Computed values

hybrid DFT (HSE06) predicts that the C(N)-O(N) complex in beta-Si3N4 [P63/m, No. 176] (remark: the host may rearrange around C_N–O_N(-2); C_N–O_N(-1) is lower with its parts further apart) has a metastable transition level above valence band (-1/-2) of 4.20 eV and a metastable transition level below conduction band (-1/-2) of 1.57 eV.

hybrid DFT (HSE06) predicts that the Ba(Hf)-C(O) complex in monoclinic HfO2 [P21/c, No. 14] has a metastable transition level above valence band (+3/+2) of 1.65 eV, a metastable transition level below conduction band (+3/+2) of 4.07 eV, a metastable transition level above valence band (+1/0) of 3.56 eV, a metastable transition level below conduction band (+1/0) of 2.16 eV, a metastable transition level above valence band (-3/-4) of 4.21 eV and a metastable transition level below conduction band (-3/-4) of 1.51 eV.

hybrid DFT (HSE06) gives the Cl(O)-Hf(Al) complex in alpha-Al2O3 [R-3c, No. 167] (remark: Cl_O–Hf_Al(0) is lower with its parts further apart; Cl_O–Hf_Al(-1) is lower with its parts further apart) a metastable transition level above valence band (0/-1) of 7.56 eV and a metastable transition level below conduction band (0/-1) of 0.55 eV.

DFT (r2SCAN) gives Hf on Al's site next to N on O's site in rhombohedral LaAlO3 [R-3c] (remark: Hf_Al–N_O(+4) has rearranged away from the named sites; Hf_Al–N_O(+4) may not be converged) a metastable transition level above valence band (+4/+3) of 0.14 eV.

hybrid DFT (HSE06) gives the C(N)-O(N) complex in sinoite (Si2N2O) (remark: C_N–O_N(-1) is lower with its parts further apart) a metastable transition level above valence band (-1/-2) of 4.73 eV and a metastable transition level below conduction band (-1/-2) of 1.85 eV.